Computed values

[hybrid DFT (HSE06)] Ge-I, pair made of substitutional P and substitutional Sb (PGe–SbGe), at the experimental lattice parameters, charge state 0, C_3v symmetry: mean distance from P to 3 Ge neighbours (for the defect's P, 64-site cell, one k-point) = 2.345 Å